BaNaP3O9 (P2_12_12_1, No. 19) by r²SCAN => electron effective mass along [010] 0.50 m0, electron effective mass along c 0.53 m0, electron effective mass along a 0.53 m0
Cr2MnNa2Se6 (C2/m, No. 12) by r²SCAN => electron effective mass along an axis tilted 7 degrees from [101] 0.76 m0, conduction-band effective mass along the [10−1] axis 1.3 m0, electron effective mass along [010] 1.6 m0
PaSn2Br8 (C2/m) by r2SCAN+rVV10 => electron effective mass along [010] 12 m0
Mg2BaRb3Cl9 (P-3m1, No. 164) by r2SCAN+rVV10 => effective mass of conduction electrons within the a–b plane 0.55 m0, electron effective mass along c 0.50 m0
AcRb2SbTe4 (P2/m, No. 10) by r2SCAN+rVV10 => electron effective mass along [010] 0.14 m0, me* at 4° from the (100) plane normal 0.44 m0, electron effective mass at 4° from the c axis 0.65 m0
C6H16B10 (P-1, No. 2) by r2SCAN+rVV10 => conduction-band effective mass 13° off the ac-plane normal 1.3 m0, electron effective mass along an axis tilted 11 degrees from [111] 1.5 m0, electron effective mass along an axis tilted 27 degrees from [10−1] 14 m0
C12H34Cl2N2O2 (P-1, No. 2) by r2SCAN+rVV10 => electron effective mass along an axis tilted 7 degrees from [110] 0.73 m0, electron effective mass along an axis tilted 16 degrees from [1−11] 1.0 m0, electron effective mass along an axis tilted 10 degrees from [011] 1.5 m0
VBaCsS4 (P2_1/m, No. 11) by r2SCAN+rVV10 => electron effective mass along [010] 2.7 m0, electron effective mass at 4° from the a axis 4.2 m0, effective electron mass at 4° to the ab-plane normal 5.7 m0
VTl2RbCl6 (R-3, No. 148) by r2SCAN+U+rVV10 => effective mass of conduction electrons within the a–b plane 12 m0, electron effective mass along c 4.2 m0
CuBaNaO2 (P2/c, No. 13) by r²SCAN => electron effective mass along an axis tilted 16 degrees from [101] 0.32 m0, electron effective mass along [010] 0.87 m0, electron effective mass along an axis tilted 9 degrees from [10−1] 1.1 m0
CrGe2Br6 (C2/m, No. 12) by r2SCAN+U+rVV10 => electron effective mass along a 0.89 m0, electron effective mass along [010] 2.3 m0, effective electron mass along c* 32 m0
Ti2MnSbO8 (Cmmm, No. 65) by r2SCAN+U => electron effective mass along a 1.7 m0, electron effective mass along c 2.2 m0, electron effective mass along [010] 15 m0
Sr3Ce2HfN6 (C2/m) by r²SCAN => electron effective mass along an axis tilted 12 degrees from [101] 0.66 m0, electron effective mass along [010] 0.75 m0, electron effective mass along an axis tilted 14 degrees from [10−1] 0.83 m0
C12H30N4O4 (P-1) by r2SCAN+rVV10 => electron effective mass at 13° from the a axis 1.2 m0, electron effective mass along an axis tilted 11 degrees from [01−1] 3.4 m0, conduction-band effective mass 25° off the ac-plane normal 7.4 m0
NiHgBaF6 (P-31c, No. 163) by r2SCAN+U => effective mass of conduction electrons within the a–b plane 0.70 m0, electron effective mass along c 0.87 m0
C15H17NO (P2_1, No. 4) by r2SCAN+rVV10 => electron effective mass along [010] 2.5 m0, electron effective mass along a 3.3 m0
AuMnTl2Br6 (P1, No. 1) by r2SCAN+U+rVV10 => electron effective mass along an axis tilted 10 degrees from [1−10] 1.0 m0, electron effective mass along an axis tilted 7 degrees from [110] 2.1 m0, effective electron mass at 7° to the ab-plane normal 2.9 m0
PbCsI2F (P4/mmm, No. 123) by r2SCAN+rVV10 => effective mass of conduction electrons within the a–b plane 0.16 m0, electron effective mass along c 3.0 m0
CdGdFrSe3 (Cmcm, No. 63) by r2SCAN+rVV10 => electron effective mass along c 18 m0, electron effective mass along a 26 m0
hexagonal Na3Sb (P63/mmc) by r2SCAN+rVV10 => effective mass of conduction electrons within the a–b plane 0.13 m0, electron effective mass along c 0.12 m0
CaMg(HAsO4)2·2H2O (P-1, No. 2) by r2SCAN+rVV10 => electron effective mass along an axis tilted 9 degrees from [1−10] 0.48 m0, electron effective mass along an axis tilted 4 degrees from [11−1] 0.50 m0, electron effective mass along an axis tilted 15 degrees from [101] 0.53 m0
CaAg2C2O6 (P-3, No. 147) by r2SCAN+rVV10 => effective mass of conduction electrons within the a–b plane 0.57 m0, electron effective mass along c 0.91 m0
AcTeBr (Pnma, No. 62) by r2SCAN+rVV10 => electron effective mass along [010] 0.38 m0, electron effective mass along a 0.44 m0, electron effective mass along c 0.58 m0
Mn2Ag2GeS6 (C2/m, No. 12) by r²SCAN => electron effective mass along [010] 0.57 m0, electron effective mass along an axis tilted 9 degrees from [101] 0.67 m0, electron effective mass along an axis tilted 12 degrees from [10−1] 1.4 m0